Simulation summary

InVP₂Br₂ (P6̄m2, No. 187), +1% biaxial strain in (0001), no Poisson relaxation
functional: PBE+D3(BJ)
mean distance to the closest neighbouring atom: 2.604 angstrom
shortest In–neighbor distance in the first coordination shell: 2.925 angstrom
largest In–ligand distance in the first coordination shell: 2.925 angstrom

PbFI, 2D sheet, under an in-plane biaxial strain of +1.5%
functional: DFT-PBE
mean distance to the closest neighbouring atom: 2.868 angstrom
thickness d from the bottommost to the topmost atom: 6.122 angstrom
shortest I–neighbor distance in the first coordination shell: 3.422 angstrom
largest I–ligand distance in the first coordination shell: 3.734 angstrom

Hg5S3Se2 (R3m), on the lattice of Cd5S3Se2
functional: DFT-PBE
mean distance to the closest neighbouring atom: 2.589 angstrom
mean Hg-site bond distance (CN = 4): 2.617 angstrom

hexagonal GaN, under biaxial strain of +3% in the (0001) plane, other dimensions fixed
functional: DFT-PBEsol
mean distance to the closest neighbouring atom: 1.975 angstrom
shortest Ga–neighbor distance in the first coordination shell: 1.975 angstrom
largest Ga–ligand distance in the first coordination shell: 1.990 angstrom